Calculated properties

tetragonal Ta₃Ru₂Ti (P4/mmm) by DFT (r2SCAN) -> second-order elastic constant C33 281.0 GPa, second-order elastic constant C44 100.6 GPa, Drude plasma energy ħω_p averaged over directions 3.592 eV, intraband plasma frequency ω_p (E ∥ ab) 3.978 eV, Drude ħω_p (c-axis component) 2.657 eV, bulk resistivity × MFP, directional mean 17.55 10⁻¹⁶ Ω m²
trigonal BaMg₂Sb₂ (P3̄m1) by DFT (LDA) -> second-order elastic constant C33 73.60 GPa, second-order elastic constant C44 31.40 GPa, Poisson's ratio from the Hill-averaged bulk and shear moduli 0.234, v_L (polycrystal) 4.131 km/s, transverse sound velocity v_t of the polycrystalline aggregate 2.433 km/s, Θ_D (elastic) 256.6 K